Calculated properties

compound; method; remark; std. dev. of ΔE_r among sites (O vacancy filling, reactant ½Cl₂, charge state +2 to +1, Fermi level at the CB minimum) [eV]
Cl_O defect in a-In-Ga-O (In/Ga = 3/1); HISS; "a learned potential made the glass; not checked against measurements"; 0.66